Calculated properties

crystal, space group, case, theory, remark, result
reaction B2* → 2 B* on Ni-terminated δ-Ni2Si(100) (axes b < a < c), -, -, r2SCAN+rVV10//rev-vdW-DF2, not checked against measurements, "reaction energy relative to isolated adsorbed species, without coadsorbate interactions 0.23 eV"
PdSi, Pnma, Si on Pd's site paired with one Pd vacancy, GGA-PBEsol, the same calculation in r2SCAN missed its lab check on diffusion in compounds; a lower path may exist, "Em (∥ a) 2.27 eV; Qa (E_f + Em), stoichiometric crystal at 300 °C 4.66 eV; activation energy for migration along [010] 1.43 eV; Qb (formation plus migration), stoichiometric composition at 300 °C 3.82 eV; activation energy for migration along [001] 2.27 eV; c-axis diffusion activation energy Q, E_f + Em, stoichiometric composition at 300 °C 4.66 eV"
"free-standing Hf0.5Zr0.5O2 slab (parent phase: tetragonal P42/nmc, orientation: (112), cation layers: 3)", -, "hafnium and zirconium occupying alternate planes, nothing adsorbed, symmetry not allowed to lower, indexed using cell edges of 3.6, 3.6 and 5.2 Å", PBEsol on r2SCAN+rVV10 geometries, not checked against measurements; keeps its phase only while its symmetry is held, γ_surf (mean of both faces) 1.78 J m-2; relative energy ΔE referenced to monoclinic P21/c bulk 1462.9 meV per cation; magnitude of the vacuum-level step across the film 0.00 eV
"hydroxylated monoclinic ZrO2(-111), with 4.5 bridging OH per nm²", -, "reaction [C4H10O3P]H* + Hf(NMe2)4 → [C4H10O3P]Hf(NMe2)3* + HNMe2 (Hf(NMe2)4 = tetrakis(dimethylamido)hafnium) at a full inhibitor layer of butylphosphonic acid (bound by BuPO3H2 + OH* → PC4H10O3* + H2O; 4.5 per nm²), 1.33 nm² cell, gas at 10 Pa", transition-state theory on r2SCAN+rVV10, "not checked against measurements; a product has no bond to the surface, and might desorb; other bonds change too; the reference layer relaxed to a lower form; the separated products may be too high; with estimated vibrations", "Arrhenius activation energy for product desorption into the gas phase at 250 °C 0.68 eV; log10 of the prefactor of desorption of the gaseous product in s⁻¹ at 250 °C 16.9; lg(k_des/s⁻¹) for gaseous product desorption, T = 250 °C 10.3"
isolated system of one neutral fluorine atom and one neutral aluminum atom, -, "lowest-lying state found, measured from the free-atom dissociation limit", scalar-relativistic CCSD(T), not checked against measurements, interaction energy at a separation of 0.1 Å 8853.7 eV; interaction energy at a separation of 0.125 Å 6217.2 eV; interaction energy at a separation of 0.15 Å 4598.4 eV; interaction energy at a separation of 0.2 Å 2777.4 eV; interaction energy at a separation of 0.25 Å 1791.3 eV; interaction energy at a separation of 0.3 Å 1192.3 eV
"B(OiPr)3 adsorbed on hydroxylated α-Al2O3(0001), with 15.3 bridging OH per nm²", -, associative (non-dissociative) adsorption at 0.73 nm⁻², r2SCAN+rVV10, not checked against measurements, adsorption energy (negative if bound) -0.96 eV
wurtzite Al0.75Sc0.25N co-doped with Zn (4.17% of cation sites) and Si (4.17% of cation sites), -, "zero stress, one Al32Sc12Si2Zn2N48 special quasirandom structure (SQS)", r2SCAN+rVV10, this method missed its lab check, electromechanical coupling coefficient k_t² 15.1 %
β-Si3N4(0001) with 6.0 NH2 and 6.0 NH per nm², -, "Al atom (in C2H11AlHfN3; bonded to 2 N and 2 C) of the adsorbed product of the step Hf-N-H* + AlMe3 → Hf-N-AlMe2* + CH4 (earlier: HfCl4 binds at N-H and loses Cl as HCl, then NH3 replaces the grafted group's Cl with NH2, releasing HCl (three times)), coverage 0.67 per nm²", PBEsol ΔSCF on r2SCAN+rVV10 geometries, not checked against measurements; the product may have lower forms, Al 2p3/2 chemical shift referenced to Al bonded to 3 C in trimethylaluminum (TMA) vapor -3.53 eV
"missing oxygen atom in amorphous In-Ga-Zn oxide with In, Ga and Zn in the atomic ratio 5:1:3", -, "O–(2 In, 2 Zn) sites, mean value", r2SCAN meta-GGA, a learned potential made the glass; not checked against measurements, "energy relative to the average O site, charge +2 -0.01 eV"
splitting of chemisorbed CH2NH into adsorbed CHNH and a hydrogen adatom on Si-terminated WSi2(112) with the tetragonal structure, -, -, optB88-vdW//rev-vdW-DF2, the same calculation in rev-vdW-DF2 missed its lab check, activation barrier relative to the adsorbed reactant 1.17 eV; energy of the activated complex relative to the reactant in the gas phase -0.67 eV
reaction of Pt(CH3)* with H* to form Pt* and CH4* on Si-terminated PtSi(011) (cell with b < a < c), -, -, optB88-vdW//rev-vdW-DF2, this method puts whole depositions too far uphill, "reaction energy relative to isolated adsorbed species, without coadsorbate interactions 0.50 eV"
an isolated pair of neutral F and Sn atoms, -, "lowest electronic state found, positive if the Sn end is positive", scalar-relativistic r2SCAN, -, dipole moment at a separation of 0.5 Å 1.78 D; dipole moment at a separation of 0.6 Å -0.83 D; dipole moment at a separation of 0.7 Å -1.24 D; dipole moment at a separation of 0.8 Å -1.69 D; dipole moment at a separation of 0.9 Å -4.12 D; dipole moment at a separation of 1 Å -2.90 D
solution equilibrium [Hf(OH)6]^2- + C3H4O4 <=> [Hf(C3H2O4)(OH)4]^2- + 2 H2O with water as the solvent, -, "ligand, in any protonation state: malonate", ωB97M-V/C-PCM//B3LYP-D4 with no outer waters, "not checked against measurements, and ωB97M-V/SMD's mean absolute error on binding constants is 8.1 log units", decimal logarithm of the equilibrium constant K at 25 °C 23.1
4H-silicon carbide, -, "complex formed by a carbon interstitial and silicon-site magnesium, 4H polytype, charge 0, C1 symmetry, local vibrational mode: the highest of 2, mainly a stretch of C-C", PBEsol at r2SCAN's lattice, the structure may be metastable in r2SCAN, harmonic vibrational frequency 1887 cm⁻¹
amorphous SiO2 with 4.1 OH per nm², -, "C atom (in C4H12N, which has no bond to the surface; bonded to 3 H and C; one of 3 alike) of reacted tBuNH2 (turned into C4H12N (with H from the slab, with no bond to the surface)), coverage 0.69 per nm²", r2SCAN on r2SCAN+rVV10 geometries, "one small patch, and a learned potential made the glass; the surface is metastable, as it has a lower form; other products may be lower", "ground-state Bader charge of C -0.01 e; final-state partial charge on C from Bader analysis, including the charge of the core hole -1.10 e; gain in QTAIM electron population of the adsorbate due to the core hole (exaggerates the charge transfer) 0.06; spread of the C 1s initial-state shifts across like atoms (highest minus lowest) 0.38 eV"
single Mn atom adsorbed on clean GaN(10-10), -, -, transition-state theory on rev-vdW-DF2, "the same calculation in r2SCAN+rVV10 missed its lab check on barriers; the search for paths was incomplete; a saddle lies slightly off the traced path; the prefactor is assumed, and may be tenfold off", hop frequency per pathway in the second easiest direction at 25 °C 2.1e-11 s⁻¹; hop frequency per pathway in the second easiest direction at 100 °C 1.4e-06 s⁻¹; hop frequency per pathway in the second easiest direction at 250 °C 0.45 s⁻¹; hop frequency per pathway in the second easiest direction at 400 °C 560 s⁻¹